F_O in an amorphous HfO2/amorphous SiO2 stack between TiN(001) electrodes with 1.7 excess O per nm², 5.4 Å from the electrode's outer plane at interface 1 (with the amorphous HfO2), in the amorphous HfO2, at a site bonded to 4 Hf, 8.6×10¹³ per cm² by r²SCAN (remark: one site in one model; includes another atom's leaving its site) => charge state at the electrode's Fermi level 1 e, number of Bader electrons that the electrode gains from the defect 0.51, Bader charge of the F atom -0.82 e, length of the F atom's shortest bond, to Hf 2.230 Å